DFT results

Dy1 Ir1 Si3 (I4mm, #107), ε_[100] = +2%, uniaxial by PBEsol -> c lattice constant 9.736 Å, crystal density 8.609 g/cm3, mean distance to the closest neighbouring atom 2.481 Å, shortest Ir–X distance (X in the first shell) 2.318 Å, first-shell Ir bond distance (max.) 2.367 Å, mean ε_trans -0.506 %
SrIrCuZn (R3m), -1% uniaxial strain along [1-100] by HSE06 -> min. optical phonon freq. at Γ (imag. as negative) 65.82 cm^-1
In4 Sn1 Te7 (P-3m1, #164) by LDA -> V/N 28.9 A^3/atom
As1 Cl1 Se1 (P3m1, #156) by LDA (remark: doubtful) -> ε(0) 34.9
Ir1 Pt1 (I41/amd, #141) by rev-vdW-DF2 -> V/N 14.9 A^3/atom
Al1 N5 Sc2 Y2 (R3m, #160), ε_[1-100] = +2%, uniaxial by PBEsol -> V/N 12.0 A^3/atom
As2 Ga1 In4 P3 (R3m, #160) by TASK -> effective mass of electrons 0.11 m0
Cu1 La1 Mg2 P3 (P63/mmc, #194) by PBEsol (remark: without LO-TO splitting) -> maximum zone-center phonon frequency (no LO-TO splitting) 380 cm^-1
S1 Sn1 Te1 (I212121, #24), ε_[100] = -3%, uniaxial by PBEsol -> V/N 32.4 A^3/atom
chalcopyrite CdGeP2, ε_[001] = -0.5%, uniaxial by HSE06 -> min. optical phonon freq. at Γ (imag. as negative) 66.68 cm^-1
La1 Sb1 Se1 Y1 (P2/m, #10) by HISS -> theoretical energy gap 0.00 eV
K2TeO3 (P321) by r²SCAN+D3(BJ) -> formation energy -1.67 eV per atom
Ba4MgCd (P4/mmm) by r²SCAN (remark: without LO-TO splitting) -> maximum zone-center phonon frequency (no LO-TO splitting) 160 cm^-1
Au1 F1 K2 (R-3m, #166) by vdW-DF2 -> c13 17.39 GPa, c33 37.35 GPa, c44 16.10 GPa, Poisson's ratio (Voigt–Reuss–Hill average) 0.312, aggregate compressional wave velocity V_P 2.764 km s⁻¹, polycrystalline transverse sound velocity 1.445 km s⁻¹
Al3 Au1 Ge2 Y3 (P-62m, #189) by OFR2 -> electronic density of states near the Fermi level (within about 0.2 eV) 0.470 states/eV per atom
Al1 O6 Sc1 W1 (P-31c, #163) by PBEsol -> Debye temperature Θ_D from the average sound velocity 628.4 K
Co4 Fe1 Ga3 (P4/mmm, #123) by PBEsol -> V/N 11.4 A^3/atom
CaPbTi2O6 (Pmm2) by PBEsol (remark: doubtful) -> directionally averaged hole effective mass (harmonic mean) 1.377 m0
Al1 N2 S1 Ti4 (P-6m2, #187) by PBEsol -> c33 328.2 GPa, c44 145.9 GPa, Poisson's ratio (Voigt–Reuss–Hill average) 0.218, aggregate compressional wave velocity V_P 8.495 km s⁻¹, polycrystalline transverse sound velocity 5.101 km s⁻¹, Debye temperature Θ_D from the average sound velocity 726.5 K
Sc2ZrGa (P4/mmm) by SG4 -> formation energy -0.35 eV per atom
Ta1 V1 (Pm-3m, #221), (1,1) superlattice by PBEsol+DMFT -> largest local d moment surviving at long times in the paramagnet 0.507 μ_B, largest instantaneous d-electron local moment 1.917 μ_B, quasiparticle mass enhancement factor m*/m_b 1.322
Al6 As1 P3 Sb2 (P3m1, #156) by PET-OMAD-S (machine-learned potential) -> compression modulus 67 GPa
Hf3 Mg1 O4 (Pm-3m, #221), same cell size and shape as MgHf3N4 by HISS (remark: without LO-TO splitting) -> maximum zone-center phonon frequency (no LO-TO splitting) 440 cm^-1
C1 Hf3 N3 Nb1 (Amm2, #38) by MACE-MPA-0 (machine-learned potential) -> Voigt–Reuss–Hill shear modulus 147.7 GPa, Hill Young's modulus E_H 375.9 GPa, Poisson's ratio (Voigt–Reuss–Hill average) 0.273, aggregate compressional wave velocity V_P 6.224 km s⁻¹, polycrystalline transverse sound velocity 3.479 km s⁻¹, Debye temperature Θ_D from the average sound velocity 509.2 K
Fe5 Ga1 (C2/m, #12) by PBEsol -> aggregate compressional wave velocity V_P 6.041 km s⁻¹, polycrystalline transverse sound velocity 3.205 km s⁻¹, Debye temperature Θ_D from the average sound velocity 474.6 K
AgMg2InO4 (I-42m) by WC -> effective mass of electrons 0.19 m0
Au2 Ba1 O2 Se2 Sn1 (C2, #5) by optB88-vdW -> directionally averaged hole effective mass (harmonic mean) 1.009 m0
Al1 Mg1 Sr1 (P4/nmm, #129) by PBEsol -> compression modulus 33 GPa
Si1 Ti2 (I4/mcm, #140) by PBEsol (remark: without LO-TO splitting) -> maximum zone-center phonon frequency (no LO-TO splitting) 459 cm^-1
C4 Hf1 Nb3 (Pm-3m, #221) by HSE06 -> electronic density of states near the Fermi level (within about 0.2 eV) 0.293 states/eV per atom
Ba2 Ca1 La1 Sb2 (P-4m2, #115) by HISS (remark: without LO-TO splitting) -> maximum zone-center phonon frequency (no LO-TO splitting) 172 cm^-1
As1 Ni4 P1 Si2 Y2 (Amm2, #38) by PBEsol+DMFT -> theoretical energy gap 0.00 eV